Compound & System & Functional & Remark & Result \\
\hline
amorphous In2O3 & O atom (neighbours In at 2.13 Å (which has 6 O), In at 2.15 Å (5 O), In at 2.18 Å (6 O), In at 2.43 Å (5 O); 3.04 Å from the defect) at an O vacancy (charge +2; the missing O was bonded to 3 In; nearest metals In at 2.1 Å, In at 2.5 Å, In at 3.3 Å, In at 3.4 Å and In at 3.5 Å) & LAK on r2SCAN geometries & such values missed their lab check; a learned potential made the glass; includes a lasting rearrangement of the glass; the sign means little, as η is near 1 & quadrupole coupling C_Q of ¹⁷O 1.71 MHz; field-gradient asymmetry η 0.90 \\
nonpolar orthorhombic Pbcn polymorph of HfO$_2$ at cation fractions of 3.12% Gd and 3.12% Ta & relaxed lattice parameters and positions (zero stress), one Hf$_{30}$GdTaO$_{64}$ SQS, no configurational averaging & r2SCAN & not checked against measurements & shortest edge of the pseudocubic cell 4.917 Å; middle edge of the pseudocubic cell 5.228 Å; longest edge of the pseudocubic cell 5.744 Å \\
the gas-phase dissociative electron attachment e⁻ + SbH2F → SbH2⁻ + F & - & ωB97M-V//ωB97X-D3(BJ) & not checked against measurements & thermochemical threshold energy at 0 K 2.98 eV \\
scandium-doped wurtzite GaN (4.17% of cation sites) & cell relaxed to zero stress, single Ga$_{46}$Sc$_2$N$_{48}$ SQS, lowest-energy polarization inversion path found with no imposed uniformity, 48 f.u. & r2SCAN & not checked against measurements & switching barrier 110.1 meV per formula unit \\